Simulation summary

With ωB97M-V/SMD//B3LYP-D4, we obtain for the second intermediate in the aqueous cleavage of the Si-P bond of Si(OH)3-PH2 (a cluster model of phosphorus-doped silicon) by OH⁻ (3 further explicit waters, etchant at 1 mol/L, associative path; at this point: with the bond broken and a new group on the center) an intrinsic atomic orbital charge on the central Si of 1.93 e and an intrinsic atomic orbital charge on the leaving P of -0.63 e.
With ωB97M-V/SMD//B3LYP-D4, we obtain for the third TS in breaking the Si-Si bond of the silicon model cluster Si(SiH3)(OH)2-SiH3 with HF2⁻ ions in water (6 further explicit waters, etchant at 1 mol/L, associative path; at this point: H transfer) an intrinsic atomic orbital charge on the central Si of 1.56 e and an intrinsic atomic orbital charge on the leaving Si of -0.10 e.
With ωB97M-V/SMD//B3LYP-D4, we obtain for the third transition state in the aqueous cleavage of the Si-Si bond of SiHF-Si on an edge of a ten-atom cage cut from silicon and capped with H, as on a (100) face (a cluster model of silicon) by F⁻ with NH4⁺ (3 further explicit waters, etchant at 1 mol/L, its parts already together, associative path; at this point: Si-O forms) an intrinsic atomic orbital charge on the central Si of 1.34 e, an intrinsic atomic orbital charge on the leaving Si of -0.42 e and a Si-O Wiberg bond order (forming bond) of 0.19.
With ωB97M-V/SMD//B3LYP-D4, we obtain for the second intermediate in the aqueous cleavage of the Si-Ge bond of SiH2(GeH3)-GeH3 (a cluster model of SiGe) by water (6 further explicit waters, in pure water, associative path; at this point: with the bond broken and a new group on the center) an intrinsic atomic orbital charge on the central Si of 0.86 e, an intrinsic atomic orbital charge on the leaving Ge of -0.34 e and a Si-O Wiberg bond order (new bond) of 0.72.
Calculations on the TS3 structure on the aqueous-phase pathway for Si–Ge scission of Si(OH)2F-GeH3 (a molecular model of SiGe) by the HF2⁻ anion (3 further explicit waters, etchant at 1 mol/L, associative path; at this point: 3 H transfers) with ωB97M-V/SMD//B3LYP-D4 yield an intrinsic atomic orbital charge on the central Si of 2.02 e and an intrinsic atomic orbital charge on the leaving Ge of -0.12 e.
With ωB97M-V/SMD//B3LYP-D4, we obtain for the third transition state for Si–Ge bond cleavage in Si(GeH3)(OH)2-GeH3 (SiGe cluster model) by HF in water (2 further explicit waters, etchant at 1 mol/L, associative path; at this point: 2 H transfers) an intrinsic atomic orbital charge on the central Si of 1.61 e and an intrinsic atomic orbital charge on the leaving Ge of -0.22 e.
With ωB97M-V/SMD//B3LYP-D4, we obtain for the TS3 structure on the aqueous-phase pathway for Si–Ge scission of SiH2(GeH3)-GeH3 (a molecular model of SiGe) by the HF2⁻ anion (4 further explicit waters, etchant at 1 mol/L, associative path; at this point: Si-F forms and 2 H transfers) an intrinsic atomic orbital charge on the central Si of 0.93 e, an intrinsic atomic orbital charge on the leaving Ge of -0.40 e and a Si-F Wiberg bond order (forming bond) of 0.17.
Calculations on intermediate 2 of the OH⁻-induced Si-Si bond cleavage of Si(SiH3)(OH)2-SiH3, a cluster model of silicon, in water (4 further explicit waters, etchant at 1 mol/L, associative path; at this point: with the bond broken and a new group on the center) with ωB97M-V/SMD//B3LYP-D4 yield an intrinsic atomic orbital charge on the central Si of 1.51 e and an intrinsic atomic orbital charge on the leaving Si of -0.27 e.
With ωB97M-V/SMD//B3LYP-D4, we obtain for the fourth transition state in the aqueous cleavage of the Si-Si bond of Si(OH)F-Si on an edge of a ten-atom cage cut from silicon and capped with H, as on a (100) face (a cluster model of silicon) by acid hydrolysis with H3O⁺ (3 further explicit waters, etchant at 1 mol/L, associative path; at this point: 2 H transfers) an intrinsic atomic orbital charge on the central Si of 1.61 e and an intrinsic atomic orbital charge on the leaving Si of -0.31 e.
Calculations on the third intermediate in the aqueous cleavage of the Si-Si bond of SiF2-Si on an edge of a ten-atom cage cut from silicon and capped with H, as on a (100) face (a cluster model of silicon) by acid hydrolysis with H3O⁺ (3 further explicit waters, etchant at 1 mol/L, associative path; at this point: with the bond broken and a new group on the center) with ωB97M-V/SMD//B3LYP-D4 yield an intrinsic atomic orbital charge on the central Si of 1.65 e, an intrinsic atomic orbital charge on the leaving Si of -0.39 e and a Si-O Wiberg bond order (new bond) of 0.74.
With ωB97M-V/SMD//B3LYP-D4, we obtain for the third transition state in the aqueous cleavage of the Si-Si bond of Si(OSiH3)(SiH3)2-SiH3 (a cluster model of silicon under its native oxide) by HF2⁻ (3 further explicit waters, etchant at 1 mol/L, associative path; at this point: 2 H transfers) an intrinsic atomic orbital charge on the central Si of 1.11 e and an intrinsic atomic orbital charge on the leaving Si of -0.09 e.
With ωB97M-V/SMD//B3LYP-D4, we obtain for the third TS in breaking the Si-Si bond of the silicon model cluster Si(SiH3)2(OH)-SiH3 with OH⁻ ions in water (6 further explicit waters, etchant at 1 mol/L, associative path; at this point: H transfer) an intrinsic atomic orbital charge on the central Si of 1.04 e and an intrinsic atomic orbital charge on the leaving Si of -0.03 e.
Calculations on the second transition state in the aqueous cleavage of the Si-Ge bond of Si(GeH3)2(OH)-GeH3 (a cluster model of SiGe) by water (helped by NH3) (3 further explicit waters, etchant at 1 mol/L, direct path with no adduct; at this point: H transfer) with ωB97M-V/SMD//B3LYP-D4 yield an intrinsic atomic orbital charge on the central Si of 1.11 e and an intrinsic atomic orbital charge on the leaving Ge of -0.10 e.
With ωB97M-V/SMD//B3LYP-D4, we obtain for the second intermediate in the aqueous cleavage of the Si-H bond of Si-H at a corner of a ten-atom cage cut from silicon and capped with H, as on a (111) face (a cluster model of silicon) by NH2O⁻ (3 further explicit waters, etchant at 1 mol/L, associative path; at this point: with the bond broken and a new group on the center) an intrinsic atomic orbital charge on the central Si of 0.49 e, an intrinsic atomic orbital charge on the leaving H of -0.60 e and a Si-O Wiberg bond order (new bond) of 0.70.